With BLYP, we obtain for Mo$_2$Cu$_3$Ag$_3$ in Amm2 a density of states within about 0.2 eV of the Fermi level of 0.887 states/eV per atom.

With WC, we obtain for Sc$_3$RuAg$_2$ in P4/mmm (on the lattice of Sc3RuPt2) a density of states within about 0.2 eV of the Fermi level of 0.631 states/eV per atom.

With DFT-PBEsol, we obtain for Co$_2$ZrGe$_2$ in I4/mmm a density of states within about 0.2 eV of the Fermi level of 0.621 states/eV per atom, a shear modulus (Hill average) of 87.76 GPa, a Young's modulus (Hill average) of 226.3 GPa, an elastic constant C11 of 270.2 GPa, an elastic constant C12 of 127.5 GPa and an elastic constant C13 of 130.1 GPa.

Calculations on NiAu$_2$CuSn$_2$ in Immm (+2.25% uniaxial strain along [001], other dimensions held) with vdW-DF2 yield a density of states within about 0.2 eV of the Fermi level of 0.575 states/eV per atom.

Calculations on ordered BaSn$_{0.5}$Ge$_{0.5}$ in Amm2 (+2.25% biaxial strain in the (001) plane) with HSEsol yield a density of states within about 0.2 eV of the Fermi level of 0.234 states/eV per atom, a mean Fermi velocity of 3.048 10⁵ m/s, an energy relative to the unstrained cell of 6.753 meV/atom and a mean in-plane stress, positive in tension of 1.315 GPa.

With v2-sregTM, we obtain for ordered LaIn$_{0.5}$Al$_{0.5}$ in P4/mmm a density of states within about 0.2 eV of the Fermi level of 0.473 states/eV per atom and a mean Fermi velocity of 3.563 10⁵ m/s.

Calculations on Nb$_2$W$_5$ in R$\bar{3}$m (+0.5% biaxial strain in the (0001) plane) with DFT-PBEsol yield a density of states within about 0.2 eV of the Fermi level of 0.391 states/eV per atom, an energy relative to the unstrained cell of 1.038 meV/atom and a mean in-plane stress, positive in tension of 2.136 GPa.

Calculations on L12 Fe$_3$Pt (-1.2% biaxial strain in the (110) plane) with r2SCAN+rVV10 yield a density of states within about 0.2 eV of the Fermi level of 0.831 states/eV per atom, a mean Fermi velocity of 3.270 10⁵ m/s, a spin polarisation near the Fermi level of -73.80 %, a largest spin moment on one atom of 3.087 μB, an energy relative to the unstrained cell of -1.535 meV/atom and a mean in-plane stress, positive in tension of 0.273 GPa. Measurements on unstrained Fe3Pt (Cu3Au type, Pm-3m) find an ordered moment of 2.7 μB (for Fe, 4.2 K, atomically ordered).

With vdW-DF-C09, we obtain for TaVGe in Fmmm a density of states within about 0.2 eV of the Fermi level of 0.883 states/eV per atom.

With vdW-DF-C09, we obtain for CaAg4P2 in Cmmm (+0.8% biaxial strain in the (001) plane) a density of states within about 0.2 eV of the Fermi level of 0.256 states/eV per atom, an energy relative to the unstrained cell of 0.927 meV/atom and a mean in-plane stress, positive in tension of 1.022 GPa.

With DFT-r2SCAN, we obtain for MoTaAlC in P6$_3$mc a density of states within about 0.2 eV of the Fermi level of 0.392 states/eV per atom.

With MS-PBEl, we obtain for SrIrRhO$_6$ in P312 a density of states within about 0.2 eV of the Fermi level of 0.725 states/eV per atom, a spin polarisation near the Fermi level of -1.74 % and a largest spin moment on one atom of 0.220 μB.

Calculations on Pd2Si in P-62m with mBEEF yield a density of states within about 0.2 eV of the Fermi level of 0.194 states/eV per atom.

Calculations on ScPt$_2$Ag in P4/mmm with r2SCAN+SOC (remark: doubtful) yield a density of states within about 0.2 eV of the Fermi level of 0.294 states/eV per atom and a mean Fermi velocity of 3.897 10⁵ m/s.

With LDA+SOC, we obtain for MnSi$_2$ in P6$_4$22 a density of states within about 0.2 eV of the Fermi level of 0.591 states/eV per atom, a largest spin moment on one atom of 0.973 μB and a largest orbital moment on one atom, in size of 0.003 μB.

Calculations on Nb5Cr in Cmmm (-3.6% biaxial strain in the (010) plane, other dimensions held) with DFT-PBEsol yield a density of states within about 0.2 eV of the Fermi level of 1.192 states/eV per atom, an energy relative to the unstrained cell of 56.20 meV/atom and a mean in-plane stress, positive in tension of -16.50 GPa.